Computed values

TaNb3V [C2/m] was studied in r²SCAN, where its D(E$_{F}$) equals 1.07 per eV per atom.